DFT results

Ni7Cu2 [P-62m], neutral Ni vacancy (V_{Ni}) (13-fold site), 27-atom cell by r2SCAN meta-GGA -> mean outward shift of the defect site's first shell of neighbours -0.009 Å, largest shift of a host atom 0.072 Å
MgRuAs [P4/nmm], Ru-site Co (Co_{Ru}), 1 in 8 by PBEsol+DMFT -> largest lasting moment of a d shell in the paramagnet 0.190 μB, largest instantaneous moment of a d shell 1.417 μB
ScVP2O8 [C2/m], neutral V interstitial, 36-atom cell, from the pure elements by r2SCAN+D3(BJ) -> formation energy 0.24 eV
(100) BaPt2Ga2 surface [P4/nmm], 6.7 Å film by HISS (remark: doubtful: it includes the strain energy of another functional's geometry) -> surface energy 0.76 J/m²
LiNbO3-type ZnTiO3 [R3c], Ti-site Ir (Ir_{Ti}), 1 in 8 by vdW-DF2 (remark: doubtful: differences from other cells or methods may come from unequal k-meshes, smearings or other settings) -> largest spin moment on one atom 0.605 μB
Sc4STe5 [C2/m] by DFT (PBEsol) -> volume 26.3 Å³ per atom
Ti5V3C2N2 [Cm] by r2SCAN meta-GGA -> shortest distance between two atoms 2.001 Å
In2AlP2As [Cm], neutral Al vacancy (V_{Al}) (next to 1 As and 3 P), 36-atom cell by HSE12s -> calculated widest gap near the Fermi level 0.477 eV, net spin moment of the cell 1 μB, largest spin moment on one atom 0.200 μB
Zr3S2Te2Se2 [P1] by SOGGA11 (remark: doubtful: it includes the strain energy of another functional's geometry) -> formation energy -1.33 eV per atom
SrSnO3 [Cmcm], Bi substituting for Sn, 1 in 6 by SOGGA (remark: doubtful: the moment doesn't fit the electron count, so bands are partly filled on this k-mesh) -> calculated widest gap near the Fermi level 1.103 eV, calculated gap between filled and empty levels 0.000 eV; vs lab value: undoped SrSnO3 (orthorhombic perovskite, Pnma): band gap 4.27 eV (indirect)
Ni2In3 [P-3m1], Mn substituting for In (11-fold site), 1 in 18 by HISS (remark: doubtful: the average over energy may be far from the value at the Fermi level itself, and can even change the other way) -> density of states within about 0.4 eV of the Fermi level 0.259 states/eV per atom
ScMo2In4 [I4/mmm] by MS0 -> volume 19.9 Å³ per atom
(11-20) MoRu4Co surface [P-6m2], 5.4 Å film by DFT (PBEsol) -> magnetic moment 0.31 μB per atom
NaCl-type GaTe, Te-site B (B_{Te}), 12.5% B by DFT (PBEsol) -> density of states within about 0.4 eV of the Fermi level 0.308 states/eV per atom
BaCu3O4 [Cmmm], Cu-site Bi (Bi_{Cu}) (site 1 of 2), 16.7% Bi by SOGGA -> density of states within about 0.4 eV of the Fermi level 0.308 states/eV per atom, spin polarisation near the Fermi level -15.40 %, net spin moment of the cell 1.732 μB, largest spin moment on one atom 0.323 μB
Rh4Ni [I4/m], (110) surface, 12.5 Å film by r2SCAN+rVV10 -> density of states within about 0.2 eV of the Fermi level 1.569 states/eV per atom
(001) Co8Cu surface [I4/mmm], 7.0 Å film by BEEF-vdW -> density of states within about 0.2 eV of the Fermi level 1.151 states/eV per atom, spin polarisation near the Fermi level -74.56 %, largest spin moment on one atom 1.830 μB
(100) Pt6Ag5 surface [C2/m], 7.4 Å film by r2SCAN+SOC (remark: doubtful: it includes the strain energy of another functional's geometry) -> surface energy 1.76 J/m²
InGaTe2 [P-3m1], two-dimensional (2D) nanosheet, 2 layers by HISS -> calculated band gap 1.83 eV
HfTiTe6 [P1] by r2SCAN+D3(BJ) -> density of states within about 0.4 eV of the Fermi level 0.306 states/eV per atom, energy of mixing from HfTe3 and TiTe3 in the P21/m structure 5.441 meV/atom
(11-20) BaSrZn2SiSn surface [P3m1], 8.9 Å film by r2SCAN meta-GGA -> electron affinity 2.98 eV
Pt9CuIn2 [P4/mmm], neutral C in an interstitial position (C_{i}), 24-atom cell by WC -> density of states within about 0.4 eV of the Fermi level 0.716 states/eV per atom
V2TiMoS8 [Pmm2], Cd substituting for V (site 2 of 2), 1 in 4 by rMS-RPBEl (remark: doubtful: it includes the strain energy of another functional's geometry) -> substitution energy 5.00 eV
(010) MgPb4S4Se surface [C2/m], 8.2 Å film by HSE06 hybrid DFT -> calculated band gap 2.19 eV